Simulation summary

At the PET-MAD-S 1.6 (machine-learned potential) level, ordered Rb₀.₅K₀.₅Br in Fm3̄m, No. 225 (cell parameters taken from RbKCl₂) (remark: without LO-TO splitting) shows a highest-frequency Γ mode without LO–TO splitting of 124 cm⁻¹.